Simulation summary

At the vdW-DF2 level, AlGaSbAs (Pmm2) shows a lowest Γ-point phonon frequency excluding acoustic modes (imaginary reported as negative) of 65.90 cm⁻¹.
According to MACE-MPA-0 (machine-learned potential), niobium hemicarbide (P3̄m1) ((0001) biaxial strain, ε = +1%) has a lowest Γ-point phonon frequency excluding acoustic modes (imaginary reported as negative) of 150.1 cm⁻¹.
According to DFT (PBE), InAl₂P₃ (P3m1) has a lowest Γ-point phonon frequency excluding acoustic modes (imaginary reported as negative) of 64.96 cm⁻¹ and a ⟨ε_∞⟩ of 8.931.
At the MACE-MPA-0 (machine-learned potential) level, NbZr₂Ta₅Si₄ (Cmm2) shows a lowest Γ-point phonon frequency excluding acoustic modes (imaginary reported as negative) of 71.48 cm⁻¹.
According to DFT-LDA, LiBaF3 (Pm-3m) (+4.5% shear strain between [110] and [001]) has a lowest Γ-point phonon frequency excluding acoustic modes (imaginary reported as negative) of 134.1 cm⁻¹.
At the PET-OMat-S (machine-learned potential) level, TiWO5 (Pmc21) shows a lowest Γ-point phonon frequency excluding acoustic modes (imaginary reported as negative) of 31.74 cm⁻¹.
Experiment gives unstrained Be2C (Fm-3m) a refractive index of 2.635. According to DFT (PBEsol), antifluorite diberyllium carbide (uniaxial [110] strain of +3%) has a lowest Γ-point phonon frequency excluding acoustic modes (imaginary reported as negative) of 558.7 cm⁻¹, a ⟨ε_∞⟩ of 7.095 and a n_∞ (orientational average) of 2.664.
According to PET-OMat-S (machine-learned potential), FeAu₂Ni (P4/mmm) (remark: not the ground state) has a lowest Γ-point phonon frequency excluding acoustic modes (imaginary reported as negative) of 76.87 cm⁻¹.